compound	symmetry	case	method	remark	threshold defect concentration (lowering the lattice thermal conductivity at 300 K by 10%) [cm⁻³]	threshold defect concentration (lowering the lattice thermal conductivity at 300 K by 50%) [cm⁻³]
3C-SiC	No. 216	point defect Pᵢ, defect charge +5, carrier-phonon scattering not included	PBEsol (partly with r2SCAN force constants) + T-matrix and Boltzmann transport	the same calculation in r2SCAN missed its lab check on dopants that give free carriers; the defect's scattering is probably a little low; may not be converged in the phonon mesh	1.7e+18	3.2e+19